DFT results

formula  symmetry  case  method  remark  distance from the Na atom to its nearest neighbour, Te (charge 0) [Å]  displacement of the Na atom from the lattice site (charge 0) [Å]  distance from the Na atom to its nearest neighbour, Te (charge -1) [Å]  displacement of the Na atom from the lattice site (charge -1) [Å]  distance from the Na atom to its nearest neighbour, Te (charge -3) [Å]  displacement of the Na atom from the lattice site (charge -3) [Å]
2H-MoTe2  P63/mmc  Na on Mo's site  r2SCAN+rVV10  this charge state isn't settled  2.86  0.37  2.85  0.15  2.87  0.08